Compound	Symmetry	System	Method	Enthalpy of formation [eV atom⁻¹]
Mg5InSb4	Cm	-	DFT-r2SCAN	-0.4
orthorhombic indium aluminum sulfide InAlS3	Cmc21	-	r2SCAN+rVV10	-1.0
Sr2GaAl	P63/mmc	-	r2SCAN+rVV10	-0.4
LaAcO3	P3m1	-	DFT-r2SCAN	-3.6
tetragonal niobium molybdenum nitride Nb2Mo2N3	I4/mmm	-	DFT-r2SCAN	-0.8
monoclinic Bi4As3Se	Pm	-	r2SCAN+rVV10	-0.1
tetragonal Fe-Ni-Au compound Fe4NiAu2	I4/mmm	-	DFT-r2SCAN	0.0
tetragonal Fe-Al compound Fe2Al3	I4/mmm	non-spin-polarized	DFT-r2SCAN	-0.2
rhombohedral cadmium aluminum sulfide CdAl2S4	R3m	-	r2SCAN+rVV10	-1.1
CuTi8N7	P4332	-	DFT-r2SCAN	-1.6
monoclinic scandium hafnium nitride Sc2Hf3N6	C2/m	-	DFT-r2SCAN	-2.0
TlBi7Ga16O36	Pm	-	r2SCANh	-1.8
hexagonal Rb2Zr6O6N3	P63/mcm	-	DFT-r2SCAN	-2.6
tetragonal Ag2BeSiO4	I-42d	-	DFT-r2SCAN	-1.9
rhombohedral Ca3Be2As2S2	R-3m	-	r2SCAN+rVV10	-1.5
cubic In3GaGeTe4	Pa-3	-	r2SCAN+rVV10	-0.3